formula, system, method, remark, equilibrium mole fraction at the temperature corresponding to a vapor pressure of 1 mmHg
gaseous KC3H9OSi in the saturated vapor over solid K4(OSiMe3)4, "crystal of discrete molecules packed in F4̄3c, 2 f.u. in the primitive cell", rev-vdW-DF2, "this method missed its lab check on differences between like compounds; melting and decomposition are ignored; this method overstates metal-organics' vapor pressures, on average over tenfold; this functional's sublimation energies depend on the pseudopotentials", 5.2e-06